First-principles data

Within HSE06@PBE, CsPbF3 (I4/mcm) is found to have a calculated band gap of 4.18 eV.

Within r²SCAN, SnGeSb4Se8 (Cm) (-1.5% biaxial strain in the (010) plane) is found to have a volume of 28.6 Å³ per atom.

Within MACE-MPA-0 (machine-learned potential), NaBiO3 (R3c) (on the lattice of NaNbO3) is found to have a bulk modulus of 150 GPa.

Ga2TeS (P-6m2) (+1.5% biaxial strain in the (0001) plane) was studied in MACE-MPA-0+D3(BJ) (machine-learned potential), where its volume equals 26.4 Å³ per atom.

Within GGA-PBE, In2Al2BN5 (R3m) (at 3 GPa) is found to have a calculated band gap of 0.38 eV.

Within GGA-PBE, Ta4Nb3C7 (R-3m) (+1% biaxial strain in the (0001) plane) is found to have a density of states within about 0.4 eV of the Fermi level of 0.343 states/eV per atom, an energy relative to the unstrained cell of 4.234 meV/atom and a mean in-plane stress, positive in tension of 5.893 GPa.

Pb2Ti2P3F3 (Pmmm) (-3% biaxial strain in the (001) plane) was studied in GGA-PBEsol, where its longest distance from Pb to its first shell of neighbours equals 3.078 Å and its strain normal to the (001) plane equals 2.156 %.

hcp Ta (P63/mmc) was studied in GGA-PBEsol, where its density of states within about 0.2 eV of the Fermi level equals 1.242 states/eV per atom.

Sr3HfTi2O9 (P4/mmm) was studied in r²SCAN (remark: doubtful: it includes the strain energy of another functional's geometry), where its energy of formation equals -3.55 eV per atom.

ordered Sb2Se0.5Te2.5 (P1) (+3% biaxial strain in the (100) plane, other dimensions held) was studied in r²SCAN+D3(BJ), where its energy relative to the unstrained cell equals 10.61 meV/atom and its mean in-plane stress, positive in tension equals 1.569 GPa.

MgB2ZrO6 (R-3) was studied in GGA-PBEsol, where its volume equals 9.9 Å³ per atom.

KWO3 (Pm-3m) was studied in optB86b-vdW, where its volume equals 12.3 Å³ per atom.